First-principles data

DFT (r2SCAN) gives F on O's site in a stack of orthorhombic Hf0.5Zr0.5O2 between W(001) electrodes with 6.0 more O per nm² (8.9 Å from the electrode's outer plane at interface 2, in the orthorhombic Hf0.5Zr0.5O2, at a site bonded to 2 Hf + 1 Zr, 7.5×10¹³ per cm²) (remark: one site in one model) a charge state q(EF = EF,electrode) of 1 e, an electrons donated by the defect to the electrode (Bader) of 0.38, a fluorine Bader charge of -0.82 e and a shortest bond length of the F atom, to Hf of 2.16 angstrom.
hybrid DFT (HSE06) gives an O vacancy in an W(110)/amorphous Al2O3/W(110) stack with 6.2 more O per nm² (7.9 Å from the electrode's outer plane at interface 2, in the amorphous Al2O3, at a site bonded to 3 Al, 8.8×10¹³ per cm²) (remark: one site in one model) a charge state q(EF = EF,electrode) of 2 e and a shortest Al···Al distance across the vacancy site of 3.10 angstrom.
DFT (r2SCAN) predicts that Cl on O's site in a stack of amorphous Al2O3 between Mo(110) electrodes with 6.2 more O per nm² (8.7 Å from the electrode's outer plane at interface 1, in the amorphous Al2O3, at a site bonded to 3 Al, 8.9×10¹³ per cm²) (remark: one site in one model) has a charge state q(EF = EF,electrode) of 1 e, an electrons donated by the defect to the electrode (Bader) of 0.45, a chlorine Bader charge of -0.88 e and a shortest bond length of the Cl atom, to Al of 2.17 angstrom.
DFT (r2SCAN) gives an O vacancy in a stack of monoclinic HfO2(010) between Mo(110) electrodes with 5.6 more O per nm² (4.7 Å from the electrode's outer plane at interface 2, in the monoclinic HfO2, at a site bonded to 3 Hf, 9.4×10¹³ per cm²) (remark: one site in one model) a charge state q(EF = EF,electrode) of 1 e, an electrons donated by the defect to the electrode (Bader) of 0.38 and a shortest Hf···Hf distance across the vacancy site of 3.42 angstrom.
LAK predicts that Al-for-Hf substitution in a monoclinic HfO2(010) stack with TiN(001) electrodes on both sides (5.7 Å from the electrode's outer plane at interface 1, in the monoclinic HfO2, at a site bonded to 6 O, 9.4×10¹³ per cm²) (remark: one site in one model; includes another atom's leaving its site) has a charge state q(EF = EF,electrode) of -1 e, an electrons donated by the defect to the electrode (Bader) of -0.55 and an aluminum Bader charge of 2.59 e.
LAK gives oxygen vacancy in TaN(001)/a-Al2O3/TaN(001) stack with oxygen content raised by 4.8 atoms per nm² (5.9 Å from the electrode's outer plane at interface 1, in the amorphous Al2O3, at a site bonded to 3 Al, 8.0×10¹³ per cm²) (remark: one site in one model) a charge state q(EF = EF,electrode) of 0.00 e and an electrons donated by the defect to the electrode (Bader) of -0.01.
hybrid DFT (HSE06) predicts that vacant O site in a stack of non-crystalline HfO2 between Pt(111) contacts (5.6 Å from the electrode's outer plane at interface 1, in the amorphous HfO2, at a site bonded to 3 Hf, 9.9×10¹³ per cm²) (remark: one site in one model; only metastable here; run without spin) has a charge state q(EF = EF,electrode) of 2 e, an electrons donated by the defect to the electrode (Bader) of 0.92 and a shortest Hf···Hf distance across the vacancy site of 3.36 angstrom.
hybrid DFT (HSE06) gives Al substituting for Hf in a W(110)/monoclinic HfO2(010)/W(110) stack (10.5 Å from the electrode's outer plane at interface 1, in the monoclinic HfO2, at a site bonded to 7 O, 9.4×10¹³ per cm²) (remark: one site in one model) a charge state q(EF = EF,electrode) of -1 e, an electrons donated by the defect to the electrode (Bader) of -0.26, a shortest bond length of the Al atom, to O of 1.85 angstrom and an aluminum Bader charge of 2.59 e.
hybrid DFT (HSE06) gives the F_O substitutional defect in the TaC(001)/m-HfO2(001)/TaC(001) heterostructure (8.9 Å from the electrode's outer plane at interface 1, in the monoclinic HfO2, at a site bonded to 3 Hf, 7.5×10¹³ per cm²) (remark: one site in one model) a charge state q(EF = EF,electrode) of 1 e, an electrons donated by the defect to the electrode (Bader) of 0.36, a shortest bond length of the F atom, to Hf of 2.16 angstrom and a fluorine Bader charge of -0.82 e.
LAK predicts that N substituting for O in a TiN(001)/monoclinic ZrO2(010)/TiN(001) stack carrying 5.5 extra O atoms per nm² (7.3 Å from the electrode's outer plane at interface 1, in the monoclinic ZrO2, at a site bonded to 3 Zr, 9.2×10¹³ per cm²) (remark: one site in one model) has a charge state q(EF = EF,electrode) of -1 e, an electrons donated by the defect to the electrode (Bader) of -0.36 and a nitrogen Bader charge of -1.64 e.
hybrid DFT (HSE06) predicts that interstitial O in a stack of amorphous SiO2 between W(110) electrodes with 1.8 more O per nm² (8.6 Å from the electrode's outer plane at interface 2, in the amorphous SiO2, 8.8×10¹³ per cm²) (remark: one site in one model) has a charge state q(EF = EF,electrode) of -1 e, an electrons donated by the defect to the electrode (Bader) of -0.40, a shortest bond length of the O atom, to Si of 1.57 angstrom and an oxygen Bader charge of -1.62 e.
DFT (r2SCAN) predicts that Mo on Si's site in a stack of amorphous SiO2 between Mo(110) electrodes with 1.8 more O per nm² (9.1 Å from the electrode's outer plane at interface 1, in the amorphous SiO2, at a site bonded to 4 O, 8.9×10¹³ per cm²) (remark: one site in one model) has a charge state q(EF = EF,electrode) of 0.00 e, an electrons donated by the defect to the electrode (Bader) of -0.05, a molybdenum Bader charge of 2.29 e and a shortest bond length of the Mo atom, to O of 1.88 angstrom.
DFT (r2SCAN) gives one La atom replacing Hf in the TiN(111)/o-Hf0.5Zr0.5O2/TiN(111) structure with 5.6 added O per nm² (7.7 Å from the electrode's outer plane at interface 1, in the orthorhombic Hf0.5Zr0.5O2, at a site bonded to 7 O, 6.3×10¹³ per cm²) (remark: one site in one model; the oxide holds a little charge at the Fermi level; another charge is nearly as low) a charge state q(EF = EF,electrode) of -1 e.
LAK predicts that an O vacancy in a stack of amorphous Al2O3 between Ru(0001) electrodes (5.4 Å from the electrode's outer plane at interface 1, in the amorphous Al2O3, at a site bonded to 3 Al, 10.5×10¹³ per cm²) (remark: one site in one model; only metastable here; another charge is nearly as low) has a charge state q(EF = EF,electrode) of 0.00 e and an electrons donated by the defect to the electrode (Bader) of 0.01.
hybrid DFT (HSE06) gives O interstitial in an amorphous HfO2 stack between TaN(001) electrodes with 4.8 nm⁻² excess O (9.7 Å from the electrode's outer plane at interface 1, in the amorphous HfO2, 8.0×10¹³ per cm²) (remark: one site in one model) a charge state q(EF = EF,electrode) of -2 e, an electrons donated by the defect to the electrode (Bader) of -0.89, a shortest bond length of the O atom, to Hf of 2.05 angstrom and an oxygen Bader charge of -1.34 e.
hybrid DFT (HSE06) predicts that N on O's site in a stack of amorphous Ta2O5 between TiN(001) electrodes with 5.2 more O per nm² (9.9 Å from the electrode's outer plane at interface 1, in the amorphous Ta2O5, at a site bonded to 2 Ta, 8.6×10¹³ per cm²) (remark: one site in one model) has a charge state q(EF = EF,electrode) of -1 e, an electrons donated by the defect to the electrode (Bader) of -0.29, a shortest bond length of the N atom, to Ta of 1.8 angstrom and a nitrogen Bader charge of -1.45 e.
hybrid DFT (HSE06) predicts that an O vacancy in a stack of amorphous Al2O3 between TiN(001) electrodes (6.8 Å from the electrode's outer plane at interface 2, in the amorphous Al2O3, at a site bonded to 3 Al, 8.6×10¹³ per cm²) (remark: one site in one model) has a charge state q(EF = EF,electrode) of 0.00 e, an electrons donated by the defect to the electrode (Bader) of 0.00 and a shortest Al···Al distance across the vacancy site of 2.50 angstrom.
DFT (r2SCAN) predicts that interstitial H in a stack of amorphous HfO2 between Ru(0001) electrodes (7.5 Å from the electrode's outer plane at interface 1, in the amorphous HfO2, 10.5×10¹³ per cm²) (remark: one site in one model) has a charge state q(EF = EF,electrode) of 1 e, an electrons donated by the defect to the electrode (Bader) of 0.39, a hydrogen Bader charge of 0.63 e and a shortest bond length of the H atom, to O of 0.990 angstrom.
DFT (r2SCAN) gives N replacing O in the Ti3AlC(001) / a-HfO2 / Ti3AlC(001) stack (8.8 Å from the electrode's outer plane at interface 1, in the amorphous HfO2, at a site bonded to 3 Hf, 7.2×10¹³ per cm²) (remark: one site in one model; the oxide holds a little charge at the Fermi level) a charge state q(EF = EF,electrode) of -1 e.